Computed values

| compound | symmetry | case | functional | result |
|---|---|---|---|---|
| Ag1 Cu2 Sn1 | Amm2 | - | DFT-r2SCAN | a-axis length 4.384 Å; unit-cell parameter b 5.717 Å; length of lattice vector c 10.06 Å; volumetric mass density 9.312 g/cc; average nearest-neighbor distance 2.693 Å |
| La4Ru4Si3Ge | I4mm | at 0.5 GPa | DFT-r2SCAN | a-axis length 6.029 Å; length of lattice vector c 14.26 Å; volumetric mass density 7.154 g/cc; average nearest-neighbor distance 2.650 Å; distance from lanthanum to the closest atom in its first coordination shell 3.073 Å; distance from La to its farthest first-shell neighbor 3.728 Å |
| RbNa2H3 | Immm | +0.75% uniaxial strain along [001] | DFT-HSE06 | a-axis length 3.877 Å; unit-cell parameter b 4.755 Å; length of lattice vector c 12.09 Å; volumetric mass density 2.005 g/cc; average nearest-neighbor distance 2.429 Å; distance from sodium to the closest atom in its first coordination shell 2.284 Å |
| Al2 As1 Ga1 P2 | P3m1 | at 1 GPa | DFT-r2SCAN | a-axis length 3.899 Å; length of lattice vector c 9.544 Å; volumetric mass density 3.443 g/cc; average nearest-neighbor distance 2.371 Å; distance from phosphorus to the closest atom in its first coordination shell 2.358 Å; distance from P to its farthest first-shell neighbor 2.377 Å |